{"formula": "Y3PtIn3Si2", "sg": "#189", "xc": "r²SCAN", "volume [Å³/atom]": 21.7}
{"formula": "HgCd4Se5", "sg": "R3m", "xc": "r²SCAN+rVV10", "bulk modulus [GPa]": 54}
{"formula": "AsSe5", "sg": "Cm", "xc": "r²SCAN+rVV10", "volume [Å³/atom]": 24.5}
{"formula": "TiW4Si10", "sg": "#139", "xc": "r²SCAN", "permittivity at 633 nm (ε1)": 18, "permittivity at 633 nm (ε2)": 13}